crystal, space group, system, method, result
hexagonal Ga2S3, P6_1, "Bi atom occupying a S lattice site (BiS) (site 3 of 3), site fraction 1/18", r2SCAN, substitution energy E_sub 2.33 eV
Ag5InZn, P4/mmm, "neutral In self-interstitial (In_i), supercell size: 28 atoms", LDA, "near-Fermi-level density of states (DOS, window half-width ≈ 0.4 eV) 0.292 states/eV per atom"
Ta5Mo, C2/m, "(100) surface, 19.6 Å film", PBEsol, "near-Fermi-level density of states (DOS, window half-width ≈ 0.2 eV) 0.995 states/eV per atom"
Ga2SSe, Pmn2_1, -, PET-OMat-S+D3(BJ) (machine-learned potential), cell volume per atom 23.0 Å3/atom
AlRu4Ti3, I4/mmm, "(100) face, 10.7 Å slab", HSE06, "near-Fermi-level density of states (DOS, window half-width ≈ 0.2 eV) 0.358 states/eV per atom"
Al3Ir2RhZr3, P-62m, -, LDA, "near-Fermi-level density of states (DOS, window half-width ≈ 0.2 eV) 0.584 states/eV per atom"
IrPd7, Fm-3m, "Co substituting for Ir, 1 in 4", r2SCAN+rVV10, spin polarisation near the Fermi level -26.09 %; net spin magnetization integrated over the cell 14.69 μ_B; maximum site-projected spin moment 2.332 μ_B
Y4HfN5, I4/m, "(110) surface, 21.3 Å film", optPBE-vdW, vacuum work function 2.28 eV
Ga5In3Se7Te, P3m1, "neutral Ga vacancy (VGa) (site 1 of 5), 48-atom cell, μ_i = μ_i(pure element)", rVV10, E_f 2.63 eV
NbTa5W3, Imm2, -, MACE-MPA-0 (machine-learned potential), polycrystalline transverse sound velocity 2.108 km s⁻¹; elastic Debye temperature θ_D 272.7 K
Ni4P2Y, P4_2/mnm, "(001) face, 8.9 Å slab", PBEsol, "near-Fermi-level density of states (DOS, window half-width ≈ 0.2 eV) 0.781 states/eV per atom"
B8Co3Fe5, Pm, "neutral B vacancy (VB) (site 7 of 8), supercell size: 32 atoms", HSE06, "near-Fermi-level density of states (DOS, window half-width ≈ 0.4 eV) 0.233 states/eV per atom; spin polarisation near the Fermi level -12.70 %; net spin magnetization integrated over the cell 29.94 μ_B; maximum site-projected spin moment 2.651 μ_B"
Ni2Mo3O8, P63mc, "neutral Mo vacancy, 26-atom cell, from the pure elements", HSE06, E_f 4.88 eV
Ni2Si, P-62m, "(10-10) face, 11.1 Å slab", r2SCAN, surface formation energy 2.29 J/m2
In2Se, P63/mmc, "(0001) surface, 11.3 Å film", r2SCAN-L, electron affinity 3.48 eV
H2Hf2Pd, I4/mmm, "(101) face, 9.2 Å slab", r2SCAN, film thickness measured between the outermost atomic centers 8.036 Å; shortest interatomic contact 1.923 Å